DFT results

formula; symmetry; functional; result
Eu4As2O; I4/mmm; r2SCAN+rVV10; "root-mean-square displacement of Eu along one axis at 0 K 0.041 Å; root-mean-square displacement of As along one axis at 0 K 0.045 Å; root-mean-square displacement of O along one axis at 0 K 0.071 Å"
RbBi2Br7; P-1; r2SCAN+rVV10; "root-mean-square displacement of Rb along one axis at 0 K 0.072 Å; root-mean-square displacement of Bi along one axis at 0 K 0.041 Å; root-mean-square displacement of Br along one axis at 0 K 0.059 Å"
MgCd4O5; I4/m; DFT (r2SCAN); "root-mean-square displacement of Mg along one axis at 0 K 0.056 Å; root-mean-square displacement of Cd along one axis at 0 K 0.036 Å; root-mean-square displacement of O along one axis at 0 K 0.060 Å"
Nd3UO6Cl3; P63/m; DFT (r2SCAN); "root-mean-square displacement of Nd along one axis at 0 K 0.034 Å; root-mean-square displacement of U along one axis at 0 K 0.027 Å; root-mean-square displacement of O along one axis at 0 K 0.057 Å; root-mean-square displacement of Cl along one axis at 0 K 0.056 Å"
Mg4Te3Se; P-4m2; r2SCAN+rVV10; "root-mean-square displacement of Mg along one axis at 0 K 0.063 Å; root-mean-square displacement of Te along one axis at 0 K 0.044 Å; root-mean-square displacement of Se along one axis at 0 K 0.047 Å"
Zn2Ga2O5; R3m; DFT (r2SCAN); "root-mean-square displacement of Zn along one axis at 0 K 0.041 Å; root-mean-square displacement of Ga along one axis at 0 K 0.038 Å; root-mean-square displacement of O along one axis at 0 K 0.053 Å"
AgAuF4; Fddd; DFT (r2SCAN); "root-mean-square displacement of Ag along one axis at 0 K 0.051 Å; root-mean-square displacement of Au along one axis at 0 K 0.036 Å; root-mean-square displacement of F along one axis at 0 K 0.069 Å"
RhSbS; P213; DFT (r2SCAN); "root-mean-square displacement of Rh along one axis at 0 K 0.032 Å; root-mean-square displacement of Sb along one axis at 0 K 0.032 Å; root-mean-square displacement of S along one axis at 0 K 0.045 Å"